First-principles data

β-Si3N4(0001) with 6.0 NH2 and 6.0 NH per nm², reaction N-InMe2* + N2H4 → N-InMe(NHNH2)* + CH4 (co-reactant's ligand exchange; following N-H* + InMe3 → N-InMe2* + CH4; the grafted In is bonded to one N and two NH2 of the surface), 1.50 nm² cell | transition-state theory on r2SCAN+rVV10 (remark: this method missed its lab check on barriers; other bonds change too) | log10 surface reaction rate constant (s⁻¹, from the adsorbed state, 100 °C) -6.0 | log10 surface reaction rate constant (s⁻¹, from the adsorbed state, 200 °C) -2.3 | log10 surface reaction rate constant (s⁻¹, from the adsorbed state, 300 °C) 0.1 | log10 surface reaction rate constant (s⁻¹, from the adsorbed state, 400 °C) 1.9
α-cristobalite SiO2(101) with a single-silanol surface concentration of 4.9 × 10¹⁴ cm⁻², reaction O-H* + BEt3 → O-BEt2* + C2H6 (first ligand exchange), 1.63 nm² cell | transition-state theory on HSE06-D3(BJ)//r2SCAN+rVV10 (remark: r2SCAN+rVV10 missed its lab check on barriers) | log10 surface reaction rate constant (s⁻¹, from the adsorbed state, 100 °C) 0.2 | log10 surface reaction rate constant (s⁻¹, from the adsorbed state, 200 °C) 2.7 | log10 surface reaction rate constant (s⁻¹, from the adsorbed state, 300 °C) 4.3 | log10 surface reaction rate constant (s⁻¹, from the adsorbed state, 400 °C) 5.5